| compound | space group | case | lab value | theory | remark | result |
|---|---|---|---|---|---|---|
| As₃B₂Ga | Imm2, No. 44 | - | - | RPA@r²SCAN | - | formation energy -0.13 eV/atom |
| ordered MgMnS₁.₅Te₀.₅ | R3m, No. 160 | - | - | MACE-MPA-0+D3(BJ) (machine-learned potential) | - | shear modulus (Hill average) 9.77 GPa; Young's modulus (Hill average) 27.25 GPa; elastic constant C11 65.56 GPa; elastic constant C12 41.16 GPa; elastic constant C13 27.87 GPa; elastic constant C33 64.97 GPa |
| BaLa₂Nb₂O₉ | I4/mmm, No. 139 | ε_[100] = -1%, uniaxial | - | GGA-PBEsol | - | hole mass (harmonic mean over directions) 1.673 m_e; energy relative to the unstrained cell 1.225 meV/atom; uniaxial stress, positive in tension -2.732 GPa |
| HgPb₃Se₅Sn | R3m, No. 160 | - | - | OFR2 | - | calculated band gap 0.30 eV |
| LuGaO3 | Imma | - | - | HSE06 | - | volume 10.9 Å³/atom |
| ordered Sr₀.₂₅Ba₀.₇₅TiO₃ | Amm2, No. 38 | - | - | MACE-MPA-0+D3(BJ) (machine-learned potential) | without LO-TO splitting | highest zone-center phonon 783 cm-1 |
| InAl5AsSb5 | P3m1 | - | - | MACE-MPA-0 (machine-learned potential) | - | formation energy -0.18 eV/atom |
| Cl₅ScSn | Immm, No. 71 | - | - | WC | - | electron effective mass 0.72 m_e |
| CaCu₄Sb₁₂ | Im3̄, No. 204 | - | - | PET-OMat-S (machine-learned potential) | - | lowest optical phonon at the zone centre (negative if imaginary) -52.02 cm⁻¹ |
| Y4Hf3 | I4/mmm | +2% biaxial strain in the (001) plane | - | HSE06 | - | energy relative to the unstrained cell 6.077 meV/atom; mean in-plane stress, positive in tension 1.386 GPa |
| GeSeTe | Immm | at 3 GPa | - | r²SCAN+D3(BJ) | - | volume 27.6 Å³/atom |
| ordered Ge₀.₅Si₀.₅O₂ | Fdd2, No. 43 | ε_[001] = -1.5%, uniaxial | - | GLLB-SC | - | hole mass (harmonic mean over directions) 2.432 m_e |
| Al₃Np | Pm3̄m, No. 221 | ε_[110] = +3%, uniaxial | unstrained Al3Np (Pm-3m): density 6.817 g/cm³ (X-ray density) | GGA-PBEsol | not the ground state | density 6.954 g/cm³; mean distance to the nearest neighbour 2.977 Å; shortest distance from Al to its first shell of neighbours 2.977 Å; longest distance from Al to its first shell of neighbours 3.068 Å; mean transverse strain -0.680 % |
| ScCrW4 | Cm | - | - | HSE12 | - | calculated band gap 0.00 eV |
| Ni4Au2Ag3 | C2/m | on the lattice of Pd4Au2Ag3 | - | GGA-PBEsol | - | spin polarisation near the Fermi level -65.27 %; largest spin moment on one atom 0.376 μB |
| LuMn₆Se₈ | Fm3̄m, No. 225 | - | - | GGA-PBEsol | not the ground state | elastic constant C44 7.58 GPa; largest spin moment on one atom 3.918 μB; Poisson's ratio (Hill average) 0.400; longitudinal speed of sound in a polycrystal 3.449 km/s; transverse speed of sound in a polycrystal 1.411 km/s; elastic Debye temperature 156.6 K |
| Ca6In2O | Fm-3m | +1% biaxial strain in the (110) plane | - | GGA-PBEsol | - | volume 27.0 Å³/atom |
| HfNi3 | Pmmn | - | - | PBEsol+DMFT | - | calculated band gap 0.00 eV |
| ordered Sn₀.₀₆₂₅Ge₀.₈₇₅Si₀.₀₆₂₅ | P3m1, No. 156 | - | - | LDA | - | volume 23.1 Å³/atom |
| O3-NaScO2 | R-3m | - | - | r²SCAN+rVV10 | - | hole mass (harmonic mean over directions) 1.008 m_e |
| Zr2O | P-3m1 | - | - | r²SCAN | - | lattice constant a 3.276 Å; lattice constant c 5.198 Å; density 6.822 g/cm³; mean distance to the nearest neighbour 2.321 Å |
| Zn4MnSe4Te | I-4 | - | - | GGA-PBEsol | without LO-TO splitting | highest zone-center phonon 227 cm-1 |
| Au2Sn3Pb | Pn-3m | - | - | LDA (VWN) | doubtful | density of states within about 0.4 eV of the Fermi level 0.584 states/eV per atom |
| Ag₂PdSe | Cmcm, No. 63 | -1.5% isotropic strain within the (001) plane | - | GGA-PBEsol | - | volume 17.4 Å³/atom |